Simulation summary

Crystal  Symmetry  Theory  Result
TiU$_{3}$Li$_{4}$S$_{8}$  R$\bar{3}$m  DFT-r2SCAN  distance between the nearest titanium and sulfur atoms 2.63 Å; distance between the nearest lithium and sulfur atoms 2.68 Å; distance between the nearest uranium and sulfur atoms 2.75 Å
Bi$_{3}$Ca$_{2}$Ba$_{3}$  P6$_{3}$/mcm  r²SCAN+rVV10  distance between the nearest barium and bismuth atoms 3.43 Å; distance between the nearest calcium and bismuth atoms 3.55 Å
Zn$_{4}$AgCa  F$\bar{4}$3m  DFT-r2SCAN  shortest Zn–Zn bond length 2.61 Å; distance between the nearest silver and zinc atoms 3.07 Å; distance between the nearest calcium and zinc atoms 3.08 Å
Ir$_{2}$BaBP  I4mm  DFT-r2SCAN  distance between the nearest iridium and boron atoms 2.14 Å; distance between the nearest iridium and phosphorus atoms 2.34 Å; distance between the nearest barium and phosphorus atoms 3.31 Å
Ag$_{2}$K$_{2}$SiS$_{4}$  Fddd  DFT-r2SCAN  distance between the nearest silicon and sulfur atoms 2.15 Å; distance between the nearest silver and sulfur atoms 2.41 Å; distance between the nearest potassium and sulfur atoms 3.22 Å
TaTlO$_{4}$  P2/c  DFT-r2SCAN  distance between the nearest tantalum and oxygen atoms 1.89 Å; distance between the nearest thallium and oxygen atoms 2.21 Å
C$_{8}$H$_{11}$N$_{5}$  P$\bar{1}$  r²SCAN+rVV10  distance between the nearest carbon and hydrogen atoms 1.08 Å; shortest N–N bond length 1.18 Å; shortest C–C bond length 1.21 Å; distance between the nearest carbon and nitrogen atoms 1.33 Å
Ga$_{2}$Zn$_{2}$Y  I4/mmm  DFT-r2SCAN  shortest Ga–Ga bond length 2.42 Å; distance between the nearest zinc and gallium atoms 2.52 Å; distance between the nearest yttrium and gallium atoms 3.13 Å